Calculated properties

Compound; Symmetry; Case; experiment; Theory; Remark; Average electron effective mass [mₑ]
β-quartz O₂Si; -; +1.5% strain along the [11̄00] axis, no transverse cell relaxation; O2Si (amorphous): electron mass 0.5 m_e (film, tunnelling effective mass, thermally grown thin oxide, Fowler-Nordheim tunnelling); DFT (LDA); -; 0.53
monoclinic ordered Ga₀.₈Al₀.₂As; Cm, No. 8; +1% uniaxial strain parallel to [010]; -; DFT (PBE); -; 0.03
CaSnTi2O6; P4/mmm; -; -; DFT (LDA); doubtful; 0.60
tetragonal Al₂CdO₄; I4̄, No. 82; 4 GPa; -; DFT (PBEsol); -; 0.36
orthorhombic LaN₂OTa; Fmmm, No. 69; +1% uniaxial strain parallel to [010]; -; DFT (PBEsol); -; 0.34
monoclinic P₄Si₂Sr₃; C2/c, No. 15; -; -; DFT (r2SCAN); -; 0.41
monoclinic Al₂As₄Ga₄PSb; C2, No. 5; -; -; DFT (PBEsol); -; 0.06
trigonal Mg₄O₈SiSn; P3m1, No. 156; +1% uniaxial strain parallel to [0001]; -; revTPSS; -; 0.40
trigonal ordered Ge₀.₅Si₀.₅P; P3m1, No. 156; 2 GPa; -; rVV10; -; 0.34
SnGe3Si2N8; Pm; -; -; DFT (PBE); -; 0.29
rhombohedral AlO₃Y; R32, No. 155; -3% uniaxial strain parallel to [0001]; -; DFT (PBE); -; 0.51
cubic O₈SiSnZn₄; F4̄3m, No. 216; [110], [001] shear strain component = +3.6%; -; DFT (r2SCAN); doubtful: the differences between the cells may be largely numerical noise or rounding; 0.27
MgZnSi2N4; P21; -; -; DFT (PBEsol); -; 0.35
GaInSSe; -; free-standing 2D crystal, isotropic in-plane strain of +0.5%; -; DFT (PBEsol); -; 0.20
monoclinic Cd₆S₃Se₂Te; Cm, No. 8; -; -; DFT (PBEsol); -; 0.07
hexagonal AlGaIn₂O₆; P6̄m2, No. 187; -; -; DFT (PBEsol); -; 0.22